DFT results

crystal, space group, system, theory, formation energy [eV per atom], experiment
LiMnIrSb, F-43m, -, r2SCAN meta-GGA, -0.5, -
Ti₂N₂IF, P2₁/m, -, r²SCAN+rVV10, -2.0, -
NdPtSi, I41md, -, DFT (PBE), -1.1, -
NaCaLuF₆, P3, -, r2SCAN meta-GGA, -4.1, -
A15 Ti3Ir, Pm-3n, -, DFT (PBE), -0.6, -
Mn₂SnBi, P-6m2, -, r2SCAN meta-GGA, 0.0, -
Lu₂TeO₆, P4₂/mnm, -, HSE06 hybrid DFT, -2.5, -
rock-salt ScAs, -, -, DFT (PBE), -1.4, "formation enthalpy -272.7 kJ/mol (NaCl type, 298 K)"
Hf₅WOs₄, P4/mmm, -, DFT (PBE), -0.5, -
NdSbO4, P21/c, -, r²SCAN+rVV10, -2.6, -
Rb2CuTi2F12, C2/m, -, r²SCAN+U, -3.2, -
Zr₂Co₃Be, R-3m, -, r2SCAN meta-GGA, -0.2, -
CaIBr, R-3, -, DFT (PBE), -1.8, -
Ni2O(PO4), I41/amd, -, DFT (PBE), -1.4, -
CoNiH₂, P4/mmm, non-spin-polarized, r2SCAN meta-GGA, 0.2, -
CH3I, Pnma, -, r²SCAN+rVV10, -0.1, -